First-principles data

r²SCAN predicts that Ba6Se3TeS2 (C2/m) has a shortest distance from Se to its first shell of neighbours of 3.299 Å and a longest distance from Se to its first shell of neighbours of 3.344 Å.

GGA-PBEsol predicts that palladium diselenide (No. 14) (remark: doubtful: the cell's symmetry or starting geometry may have kept it from a lower structure) has a shortest distance from Se to its first shell of neighbours of 2.430 Å and a longest distance from Se to its first shell of neighbours of 2.465 Å.